DFT results

1. Ge3Si11 in R3m: r2SCAN lowest ω_opt(Γ) (< 0 if imaginary) 55.96 1/cm